Zn₂BaO₃ [Immm] by the Bethe-Salpeter equation for an X-ray absorption spectrum (on r2SCAN's bands) (remark: at one of O's 2 sites) -> σ_abs at the first O K-edge XAS peak (BSE) 1.87 Mb
Ba₃Si₂B₆O₁₆ [P1̄] by the Bethe-Salpeter equation for an X-ray absorption spectrum (on r2SCAN's bands) -> σ_abs at the first O K-edge XAS peak (BSE) 1.55 Mb
tribarium silicate [I4/mcm] by the Bethe-Salpeter equation for an X-ray absorption spectrum (on r2SCAN's bands) (remark: at one of O's 2 sites) -> σ_abs at the first O K-edge XAS peak (BSE) 1.90 Mb
CuSmO₂ [R3̄m] by the Bethe-Salpeter equation for an X-ray absorption spectrum (on r2SCAN's bands) -> σ_abs at the first O K-edge XAS peak (BSE) 2.13 Mb
Bi(SeO3)Cl [P212121] by the Bethe-Salpeter equation for an X-ray absorption spectrum (on r2SCAN's bands) (remark: at one of O's 3 sites) -> σ_abs at the first O K-edge XAS peak (BSE) 1.81 Mb
BiYBa₂O₆ [Fm3̄m] by the Bethe-Salpeter equation for an X-ray absorption spectrum (on r2SCAN's bands) -> σ_abs at the first O K-edge XAS peak (BSE) 1.53 Mb
La2CoGaO6 [C2/m] by the Bethe-Salpeter equation for an X-ray absorption spectrum (on r2SCAN's bands) (remark: at one of O's 2 sites) -> σ_abs at the first O K-edge XAS peak (BSE) 0.91 Mb
LaV3O9 [P21/m] by the Bethe-Salpeter equation for an X-ray absorption spectrum (on r2SCAN's bands) (remark: at one of O's 6 sites) -> σ_abs at the first O K-edge XAS peak (BSE) 1.96 Mb